1. one oxygen atom introduced into the amorphous Ti₃₇Al₂₇C₃₆ structure, in one cell, at the highest saddle of the easiest endless path, with nearby atoms Al 1.77, Al 1.78, Ti 2.12 Å away: r²SCAN (remark: a learned potential made the glass) O partial volume (approx.) 7.4 Å3, largest single-atom displacement in the host matrix (species: Al) 0.25 Å